DFT results

At the MACE-MPA-0 (machine-learned potential) level, trigonal Mg2Mn4S5Se [P3m1] shows a lowest optical phonon at the zone centre (negative if imaginary) of 33.71 cm⁻¹.

According to GGA-PBEsol, cubic Hf3Sn [Fm-3m] has a lowest optical phonon at the zone centre (negative if imaginary) of 90.48 cm⁻¹.

According to PET-OMat-S (machine-learned potential), orthorhombic N5Sb3 [Imm2] (remark: doubtful: it relaxed to a cell whose proportions differ from the given one's by over 8%) has a lowest optical phonon at the zone centre (negative if imaginary) of 109.4 cm⁻¹.

At the GGA-PBEsol level, a sheet of NbS2 shows a lowest optical phonon at the zone centre (negative if imaginary) of 215.5 cm⁻¹.

At the PET-MAD-S 1.6 (machine-learned potential) level, monoclinic Cl8S2Sb2Zn3 [C2/m] shows a lowest optical phonon at the zone centre (negative if imaginary) of -73.13 cm⁻¹.

According to r²SCAN, AlB2-type NbB2 [P6/mmm] has a lowest optical phonon at the zone centre (negative if imaginary) of 427.4 cm⁻¹.

According to GGA-PBEsol, cubic NbRu2 [Fd-3m] has a lowest optical phonon at the zone centre (negative if imaginary) of -121.0 cm⁻¹.

At the PET-OMAD-S (machine-learned potential) level, orthorhombic As2Ga4NSb [Pmm2] shows a lowest optical phonon at the zone centre (negative if imaginary) of 49.37 cm⁻¹.

According to PET-MAD-S 1.6+D3(BJ) (machine-learned potential), a sheet of BiSbS3 has a lowest optical phonon at the zone centre (negative if imaginary) of 42.17 cm⁻¹.

At the PET-OMAD-S (machine-learned potential) level, tetragonal AuInSe4Zn2 [I-42m] shows a lowest optical phonon at the zone centre (negative if imaginary) of 10.20 cm⁻¹.

According to rev-vdW-DF2, brucite H2MgO2 (shear strain of +2.25% between the [0001] and [1-100] directions) (remark: doubtful) has a lowest optical phonon at the zone centre (negative if imaginary) of 229.3 cm⁻¹.

According to GGA-PBEsol, hexagonal MoN2V [P-6m2] has a lowest optical phonon at the zone centre (negative if imaginary) of 239.9 cm⁻¹.

At the SevenNet-l3i5+D3(BJ) (machine-learned potential) level, alpha-PbO2-type titanium(IV) oxide (uniaxial [001] strain of -1.5%) shows a lowest optical phonon at the zone centre (negative if imaginary) of 132.3 cm⁻¹.

At the PET-OMat-S (machine-learned potential) level, orthorhombic AsCaITi [Pmm2] (remark: doubtful: it relaxed to a cell whose proportions differ from the given one's by over 8%) shows a lowest optical phonon at the zone centre (negative if imaginary) of 41.64 cm⁻¹.

At the GGA-PBEsol level, orthorhombic caesium peroxide [Immm] shows a lowest optical phonon at the zone centre (negative if imaginary) of 69.69 cm⁻¹, a mean electronic relative permittivity of 3.289 and a long-wavelength refractive index (mean over directions) of 1.814.

According to SevenNet-0 (machine-learned potential), cubic FePd2Pt [F-43m] has a lowest optical phonon at the zone centre (negative if imaginary) of 110.5 cm⁻¹.

According to CHGNet 0.3.0 (machine-learned potential), L12 AuCu3 has a lowest optical phonon at the zone centre (negative if imaginary) of 85.50 cm⁻¹.

According to CHGNet 0.3.0 (machine-learned potential), cubic Ca3In [Fm-3m] (biaxially strained by +1.5% in the (111) plane) has a lowest optical phonon at the zone centre (negative if imaginary) of 62.04 cm⁻¹.

At the MACE-MPA-0 (machine-learned potential) level, orthorhombic BaO6SnZr2 [Cmcm] shows a lowest optical phonon at the zone centre (negative if imaginary) of -67.83 cm⁻¹.

At the GGA-PBE level, MgSiN2 [R3m] shows a lowest optical phonon at the zone centre (negative if imaginary) of 202.4 cm⁻¹.

At the GGA-PBE level, rhombohedral AlAsInSb [R3m] shows a lowest optical phonon at the zone centre (negative if imaginary) of 45.80 cm⁻¹.

According to SevenNet-l3i5 (machine-learned potential), ZnSe [P63mc] (on the lattice of ZnS) has a lowest optical phonon at the zone centre (negative if imaginary) of 29.64 cm⁻¹.

According to GGA-PBE, alpha-titanium has a lowest optical phonon at the zone centre (negative if imaginary) of 131.2 cm⁻¹.

At the GGA-PBE level, PdBi [P63/mmc] shows a lowest optical phonon at the zone centre (negative if imaginary) of 84.65 cm⁻¹.